Calculated properties

r2SCAN meta-GGA run on trigonal niobium subnitride (P-31m, trigonal), dissolved Mo, chemical potentials bounded by the elemental phases or spontaneous vacancy formation, competing compounds not considered (remark: this method missed its lab check; this route is in doubt) finished: equilibrium activation energy for diffusion by the Nb vacancy mechanism, relative to its most stable site (Nb-rich limit) = 5.97 eV, equilibrium activation energy Q for diffusion via Nb vacancies in the N-rich limit, measured from its lowest-energy site = 4.39 eV
optB86b-vdW on r²SCAN geometries run on NbN (P-6m2), dissolved W, rich limits set by the pure elements or spontaneous vacancies, ignoring other compounds (remark: the same calculation in r2SCAN missed its lab check) finished: equilibrium activation energy for diffusion by the Nb vacancy mechanism, relative to its most stable site (Nb-rich limit) = 6.83 eV, equilibrium activation energy Q for diffusion via Nb vacancies in the N-rich limit, measured from its lowest-energy site = 4.16 eV